According to DFT-PBEsol, an Au(Si) center in low cristobalite (silicon(IV) oxide) (6.25% Au) has a total spin moment per cell of 1 μ_B and a largest local spin magnetic moment μ_spin of 0.254 μ_B.

According to DFT (LDA), a Cr(Pt) center in pyrite platinum dinitride (1 in 8) (remark: doubtful: the moment doesn't fit the electron count, so bands are partly filled on this k-mesh) has a total spin moment per cell of 2.669 μ_B and a largest local spin magnetic moment μ_spin of 2.638 μ_B.

At the hybrid DFT (HSE06) level, a Ni(Cu)^{×} center in Cu2NiPt (space group No. 139) (32-atom cell) (remark: doubtful) shows a total spin moment per cell of 9.206 μ_B.

At the DFT-PBEsol level, a neutral F vacancy in SrVZnF6 (space group P312) (27-atom cell) shows a total spin moment per cell of 8 μ_B and a largest local spin magnetic moment μ_spin of 2.072 μ_B.

At the r2SCAN+D3(BJ)-ATM level, a Rh(Sc)^{×} center in CRh3Sc (space group No. 221) (35-atom cell) (remark: doubtful: the moment doesn't fit the electron count, so bands are partly filled on this k-mesh) shows a total spin moment per cell of 2.514 μ_B and a largest local spin magnetic moment μ_spin of 1.510 μ_B.

At the DFT-PBEsol level, an Ir(Cu) center in delafossite copper indium oxide (space group No. 166) (1 in 13) (remark: doubtful: the moment doesn't fit the electron count, so bands are partly filled on this k-mesh) shows a total spin moment per cell of 2.244 μ_B and a largest local spin magnetic moment μ_spin of 1.046 μ_B.

According to DFT (r2SCAN), a v(I)^{×} center (5-fold site) in I4Li2Sn (space group No. 2) (35-atom cell) has a total spin moment per cell of 1 μ_B and a largest local spin magnetic moment μ_spin of 0.204 μ_B.

At the DFT (r2SCAN) level, an As(S) center (next to 1 Mg and 3 Zn) in MgS2SeZn2 (space group No. 8) (1 in 12) shows a total spin moment per cell of 1 μ_B and a largest local spin magnetic moment μ_spin of 0.328 μ_B.